First-principles data

Q: What does r²SCAN+rVV10 give for AgBr₃S (P1̄)?
A: The electric field gradient V_zz at Ag is 4.78 ×10²¹ V/m², the η_Q(Ag) is 0.26, the electric field gradient V_zz at S is -17.8 ×10²¹ V/m², the η_Q(S) is 0.75, the absolute value of eQV_zz/h at the sulfur nucleus is 29.9 MHz and the highest S NQR frequency is 16.3 MHz.

Task: estimate the r²SCAN+rVV10 result for Rb6KO4 (P63mc).
Answer: electric field gradient V_zz at K -0.93 ×10²¹ V/m², η_Q(K) 0.90, absolute value of eQV_zz/h at the potassium nucleus 1.36 MHz and highest K NQR frequency 0.764 MHz

Q: What does r2SCAN give for MgAg7 (Fm-3m)?
A: The electric field gradient V_zz at Mg is 0.00 ×10²¹ V/m².

Q: What does r²SCAN+rVV10 give for C₁₄H₁₃NO₇ (P2₁)?
A: The electric field gradient V_zz at N is -2.48 ×10²¹ V/m², the η_Q(N) is 0.14, the absolute value of eQV_zz/h at the nitrogen nucleus is 1.23 MHz and the highest N NQR frequency is 0.964 MHz.